Calculated properties

compound; space group; functional; Ge-site Vzz [×10²¹ V/m²]; EFG asymmetry parameter η at the Ge site; Ge NQCC (absolute value) [MHz]; max. NQR freq. (Ge) [MHz]
Pd6Cu5Ge; Immm; r2SCAN meta-GGA; -1.57; 0.67; 7.44; 1.19